At the r2SCAN molecular dynamics level, one impact of a neutral 50 eV Ar atom on Si(100)-(2×1), with one H on each dimer atom (incident along the normal, on a line that passes 0.35 Å from H 1.4 Å above the top and 0.28 Å from Si at the top, slab at 0 K, depths below the host's highest atom, negative above it) (remark: one trajectory, not a mean) shows an Ek(projectile) at t = 0.8 fs of 50.00 eV, an Ek(projectile) at t = 5 fs of 49.85 eV, an Ek(projectile) at t = 9.2 fs of 48.75 eV, an Ek(projectile) at t = 13.5 fs of 44.18 eV, an Ek(projectile) at t = 18 fs of 37.89 eV and an Ek(projectile) at t = 23.1 fs of 20.24 eV.